Q: What does DEVSIM, from AMSET on HSE06's bands give for S6Sb3Sc in R-3 (remark: with a gap too narrow to bar tunnelling)?
A: The on-current of the n-type transistor is 66.8 μA/μm.